Computed values

When a surface Si atom (bonded to 2 Si and 3 Ti, and to O of the adsorbate; level with the adsorbate-free surface's top heavy atom) beside intact adsorbed acetone on bare (001) surface of C54-TiSi$_2$ (coverage 0.64 × 10¹⁴ cm⁻²) is calculated with r2SCAN+rVV10 (remark: the thin slab distorts; the surface is metastable, as it has a lower form), the length of the Si–Si bond is 2.55 Å, the smallest bond length d(Si–Ti) is 2.60 Å, the largest bonded Si–Ti distance is 2.98 Å and the distance from surface Si to the bonded O atom of the adsorbate is 1.80 Å.

We ran r2SCAN+rVV10 on a surface Si atom (bonded to 3 Si, and to O of the adsorbate; level with the adsorbate-free surface's top heavy atom) beside reacted MoO2Cl2 (turned into Cl2HMoO2 (with H from the slab, on Si)) on H-terminated Si(110) (one H per top-layer Si atom) (coverage 0.80 × 10¹⁴ cm⁻²) (remark: other products may be lower) and found that its length of the Si–Si bond is 2.35 Å and its distance from surface Si to the bonded O atom of the adsorbate is 1.67 Å.